ordered In0.5Ga0.5Se0.5Te0.5 (P-3m1), (0001)-plane biaxial strain: +1% | PBE+D3(BJ) | lowest zone-center optical phonon frequency (negative if imaginary): 17.92 cm^-1